DFT results

## a-InGaZnO4 at a low density of 5.24 g/cm³, In atom (bonded to 5 O at 2.02 to 2.53 Å), defect-free, melt-quenched sample 3
r2SCAN with semicore states results
remark: such values missed their lab check, which had only other elements; a learned potential made the glass
¹¹⁵In C_Q: -422 MHz